First-principles data

Co4ZrGe6 (I-42m, No. 121)
functional: SevenNet-l3i5 (machine-learned potential)
bulk modulus: 121 GPa

ZnAu2Pt (P4mm, No. 99), Al replacing Zn (Al_Zn), 25% Al
functional: DFT-r2SCAN
lattice parameter along the a axis: 2.878 Å
unit cell dimension c: 7.698 Å
avg. dopant–NN distance (12 neighbors): 2.741 Å
relative change in volume per atom: 0.220 %

Mn2ScYCSi2 (Cm, No. 8), Cu replacing Mn (Cu_Mn) (site 1 of 2), 1 in 8
functional: DFT-r2SCAN
energy of substitution: 0.65 eV

MgHfAs2 (R-3m), (11-20) surface, 5.7 Å film
functional: DFT-HSE06
density of states within about 0.2 eV of the Fermi energy: 0.300 states/eV per atom